First-principles data

[DFT-LDA] rhombohedral LiGaSe2 (lithium gallium selenide) [R3m], (11-20) facet, 6.1 Å thin film: electron affinity = 4.7 eV
[GGA-PBEsol] CdAs2O6 [P-31m], (11-20) surface, 4.9 Å film: electron affinity = 5.4 eV
[HSE] tetragonal ZrHfO4 (zirconium hafnium oxide) [I-4m2], (100) facet, 8.0 Å thin film: electron affinity = 2.3 eV
[rSCAN] (11-20) 2H-GaP surface, 9.6 Å thin film: electron affinity = 3.9 eV; vs expt.: GaP (cubic, F-43m): electron affinity = 4 eV
[PBE+D3(BJ)] InAs, (110) film, about 9 Å thick: electron affinity = 4.0 eV
[PBE+D3] (11-20) rhombohedral Ga3Al2P2As3 surface [R3m], 8.0 Å thin film: electron affinity = 4.1 eV
[GGA-PBEsol] (010) monoclinic Si2GeN4 surface [P2_1/m], 5.9 Å thin film: electron affinity = 4.5 eV
[LAK] rhombohedral GeSb2Se2Te2 [R3m], free-standing 2D crystal, 2-layer slab (remark: doubtful): electron affinity = 5.5 eV
[revTPSS] TiSnS4 [Imma], (110) surface, 10.0 Å film: electron affinity = 5.3 eV
[GGA-PBEsol] tetragonal Sr2ZrTiO6 (strontium zirconium titanium oxide) [I4/m], (100) facet, 8.4 Å thin film: electron affinity = 3.1 eV
[HSE] (010) monoclinic Ge2STe surface [Cm], 12.1 Å thin film: electron affinity = 3.9 eV
[r²SCAN] (001) rock-salt AgCl surface, 8.2 Å thin film: electron affinity = 4.1 eV; vs expt.: AgCl (Fm-3m): electron affinity = 3 eV
[HSE06@PBE] Al4TeSeS2, free-standing 2D crystal (remark: doubtful): electron affinity = 3.7 eV
[GGA-PBEsol] monoclinic Pb3Sn2S5 (lead tin sulfide) [C2/m], (010) facet, 11.7 Å thin film: electron affinity = 3.3 eV
[GGA-PBE] (11-20) trigonal SnSi2Ge3 surface [P3m1], 8.1 Å thick hydrogen-passivated film: electron affinity = 3.4 eV
[MS2] trigonal Zn2PBr [P3m1], free-standing 2D crystal, 4-layer slab (remark: doubtful): electron affinity = 3.8 eV